DFT results

Q: What does r2SCAN give for BaMg2CoGa [#123]?
A: The partial DOS of Ba 5d states at EF per eV and Ba atom is 0.73, the partial DOS of Co 3d states at EF per eV and Co atom is 0.30, the partial DOS of Ga 4s states at EF per eV and Ga atom is 0.008 and the partial DOS of Ga 4p states at EF per eV and Ga atom is 0.21.

Q: What does r2SCAN give for Ca3Cu8Ag [#160]?
A: The partial DOS of Ca 3d states at EF per eV and Ca atom is 0.63, the partial DOS of Cu 3d states at EF per eV and Cu atom is 0.12 and the partial DOS of Ag 4d states at EF per eV and Ag atom is 0.028.

Q: What does r2SCAN give for Y11Pt4Zn9 [Cmmm]?
A: The partial DOS of Y 4d states at EF per eV and Y atom is 0.93, the partial DOS of Pt 5d states at EF per eV and Pt atom is 0.14 and the partial DOS of Zn 3d states at EF per eV and Zn atom is 0.011.

Q: What does r2SCAN give for YZrCo4 [#216]?
A: The partial DOS of Y 4d states at EF per eV and Y atom is 0.38, the partial DOS of Zr 4d states at EF per eV and Zr atom is 0.46 and the partial DOS of Co 3d states at EF per eV and Co atom is 0.60.

Task: estimate the r2SCAN+rVV10 result for LaZnBi2 [P4/nmm].
Answer: partial DOS of La 5d states at EF per eV and La atom 0.49, partial DOS of La 4f states at EF per eV and La atom 0.14, partial DOS of Zn 3d states at EF per eV and Zn atom 0.004, partial DOS of Bi 6s states at EF per eV and Bi atom 0.029 and partial DOS of Bi 6p states at EF per eV and Bi atom 0.25

Task: estimate the r2SCAN result for Y2Ti4In3C3 [#15].
Answer: partial DOS of Y 4d states at EF per eV and Y atom 0.44, partial DOS of Ti 3d states at EF per eV and Ti atom 0.69, partial DOS of In 5s states at EF per eV and In atom 0.019, partial DOS of In 5p states at EF per eV and In atom 0.15 and partial DOS of C 2p states at EF per eV and C atom 0.057

Q: What does r2SCAN give for Nb12MoAl3 [#47]?
A: The partial DOS of Nb 4d states at EF per eV and Nb atom is 1.03, the partial DOS of Mo 4d states at EF per eV and Mo atom is 0.47 and the partial DOS of Al 3p states at EF per eV and Al atom is 0.28.

Q: What does r2SCAN give for SrIrAl4 [#63]?
A: The partial DOS of Sr 4d states at EF per eV and Sr atom is 0.43, the partial DOS of Ir 5d states at EF per eV and Ir atom is 0.32 and the partial DOS of Al 3p states at EF per eV and Al atom is 0.32.